Calculated properties

With HSE03, we obtain for the Al3PdCa2 (10-10) surface [P63/mmc] (film thickness 14.5 Å) (remark: doubtful) a mean density of states in a window of roughly ±0.2 eV centred on EF of 0.330 states/eV per atom. Calculations on a neutral vacancy on the copper sublattice (V_{Cu}) (site 2 of 3) in Cu5NiPt2 [Pbam] (supercell of 32 atoms) with PBEsol yield a mean density of states in a window of roughly ±0.4 eV centred on EF of 0.863 states/eV per atom. With GAM, we obtain for a neutral vacancy on the copper sublattice (V_{Cu}) (13-fold site) in Cu3Au4 [I4/mmm] (supercell of 35 atoms) a mean density of states in a window of roughly ±0.4 eV centred on EF of 0.289 states/eV per atom. With PBEsol, we obtain for a neutral vacancy on the gallium sublattice (V_{Ga}) (site 1 of 2) in Ga2HgS2Se2 [P1] (supercell of 35 atoms) a cell spin magnetic moment of 1 μB and a maximum atom-resolved spin moment of 0.279 μB.